formula, space group, system, functional, remark, A_iso(³¹P) [MHz], dipolar ³¹P hyperfine coupling T (A∥ = A_iso + 2T) [MHz]
zinc-blende InP, F-43m, "N on P's site next to a vacancy of In, charge -2, spin 1/2, about Cs symmetry, nucleus: P with 3 In at 2.55 to 2.56 Å, with the most spin", PBEsol on HSE06 geometries, the isotropic part lacks core polarization; in a test radical the isotropic part was over 25% off the all-electron value, 230, 184
zinc blende gallium(III) phosphide, F-43m, "Mn at the Ga position, charge 0, spin 2, about C3v symmetry, nucleus: P with 3 Ga at 2.34 to 2.35 Å and 1 Mn at 2.40 Å, 2.4 Å from the atom with the most spin, mean of 3 alike", PBEsol on HSE06 geometries, the isotropic part lacks core polarization; in a test radical the isotropic part was over 25% off the all-electron value, -0.76, -2.79
hafnium orthosilicate (HfSiO4), I4_1/amd, "defect pair of P at the Si position and Al at the Si position, charge -1, spin 1/2, about C1 symmetry, nucleus: P with 4 O at 1.60 to 1.69 Å, part of the defect and with the most spin", PBEsol on HSE06 geometries, this charge is never the stable one; the isotropic part lacks core polarization; in a test radical the isotropic part was over 25% off the all-electron value, 2744, 112
zircon-type ZrSiO4, -, "defect pair of P at the Si position and N at the O position, charge -1, spin 1/2, about C1 symmetry, nucleus: P with 3 O at 1.55 to 1.57 Å and 1 N at 1.56 Å, part of the defect, 3.68 Å from the atom with the most spin", r2SCAN on HSE06 geometries, this charge is never the stable one; the isotropic part lacks core polarization, 4.24, 2.54
zinc blende SiGe, -, "defect pair of P at the Si position and P at the Ge position, an ordered alloy, charge +1, spin 1/2, about C3v symmetry, nucleus: P with 3 Si at 2.30 Å, part of the defect, 2.68 Å from the atom with the most spin", r2SCAN on HSE06 geometries, the isotropic part lacks core polarization, 861, 88.1
3C-silicon carbide, -, "defect pair of a Si vacancy defect and P at the Si position, 3C polytype, charge 0, spin 3/2, about Cs symmetry, nucleus: P with 4 C at 1.75 to 1.84 Å, part of the defect, 4.91 Å from the atom with the most spin", DD-PBE0 on HSE06 geometries, the isotropic part lacks core polarization, -13.6, -0.39